Crystal & Symmetry & Case & Functional & Remark & Result \\
\hline
arsenopyrite-type iridium dinitride & - & +1.2% biaxial strain in the (010) plane & CHGNet 0.3.0 (machine-learned potential) & doubtful; without LO-TO splitting & top optical phonon 812 cm⁻¹ \\
Al3 Ba1 Mg1 & F222 & - & MS2 & - & computed band gap 0.00 eV \\
wurtzite-stannite Cu2CdSiS4 & - & +0.75% uniaxial strain along [010] & r2SCAN & - & energy relative to the unstrained cell 0.267 meV/atom; uniaxial stress, positive in tension 0.600 GPa \\
Sn2GaSbS5 & R3m & - & HSE06 & doubtful: it includes the strain energy of another functional's geometry & energy of formation -0.31 eV per atom \\